formula	symmetry	theory	incompressibility [GPa]
tetragonal Sc$_{5}$SiTe$_{4}$	I4/m	PET-OMat-S (machine-learned potential)	59